First-principles data

Within r2SCAN+rVV10, ThAlSiN (space group #129) is found to have a theoretical density of 6.65 g/cc, an atomisation energy per atom of 5.99 eV atom⁻¹ and a total density of states (TDOS) at EF of 0.079 per eV per atom.

Within r2SCAN, Hf₃Ti₂Sn₃ (space group #193) is found to have a theoretical density of 10.05 g/cc, an E_compound − E_competing phases of -23 meV atom⁻¹, an atomisation energy per atom of 5.26 eV atom⁻¹ and a total density of states (TDOS) at EF of 0.52 per eV per atom.

Within r2SCAN+rVV10, MnBrCl (space group #156) is found to have a theoretical density of 3.86 g/cc, an E_compound − E_competing phases of 7 meV atom⁻¹ and an atomisation energy per atom of 3.52 eV atom⁻¹.

Within r2SCAN, NdPt (space group #63) is found to have a theoretical density of 11.71 g/cc, an E_compound − E_competing phases of 5 meV atom⁻¹ and a total density of states (TDOS) at EF of 0.65 per eV per atom.

Pd2SBr2 (space group I41/amd) was studied in PBEsol, where its theoretical density equals 4.68 g/cc.

Within r2SCAN, NaLaO₂ (space group #166) is found to have a theoretical density of 5.02 g/cc and an atomisation energy per atom of 5.51 eV atom⁻¹.

ZnPdCl₄ (space group #15) was studied in r2SCAN, where its theoretical density equals 3.50 g/cc, its E_compound − E_competing phases equals 21 meV atom⁻¹ and its atomisation energy per atom equals 2.80 eV atom⁻¹.

Within r2SCAN, ThOsSi₃ (space group #107) is found to have a theoretical density of 9.40 g/cc, an E_compound − E_competing phases of -30 meV atom⁻¹, an atomisation energy per atom of 6.28 eV atom⁻¹ and a total density of states (TDOS) at EF of 0.30 per eV per atom.